Calculated properties

According to r²SCAN+rVV10, a (0001)-oriented surface of trigonal Pt₁₇GeO₃₆ (P3̄m1) has a surface energy of 0.26 J/m2.
According to r²SCAN+rVV10, a (101)-oriented surface of orthorhombic Hg₃InI₄ (Cmcm) has a surface energy of 0.18 J/m2.